Formula & Symmetry & Method & E$_f$ [eV/atom] \\
\hline
BaAc$_2$O$_4$ & R$\bar{3}$m & r2SCAN+rVV10 & -3.41 \\
NaAs$_4$S$_6$Br & C2/m & HSE06+D3 & -0.34 \\
Nb$_3$WOs & R$\bar{3}$m & r2SCAN meta-GGA & -0.21 \\
Zn2(NH2)F3 & P21 & HSE06 hybrid DFT & -1.56 \\
Sc$_4$HfSiO$_4$(AsO$_4$)$_4$ & Imma & r2SCAN meta-GGA & -2.66 \\
Ga$_2$Mo$_3$O$_{12}$ & R$\bar{3}$c & r2SCAN+U & -1.98 \\
Hg$_8$Ir$_8$O$_{27}$ & P$\bar{4}$m2 & r2SCAN meta-GGA & -0.70 \\
Ti8SnO & C2221 & DFT (PBEsol) & -0.70 \\
CsLiAl$_4$Sb$_2$Te$_4$ & Imm2 & optB86b-vdW & -0.55 \\
ScSe2 & P-3m1 & r2SCAN+rVV10 & -1.37 \\
K4CuCl5 & C2/m & r2SCANh & -1.91 \\
Ba$_5$Ru$_4$O$_{15}$ & R$\bar{3}$m & r2SCAN meta-GGA & -2.07 \\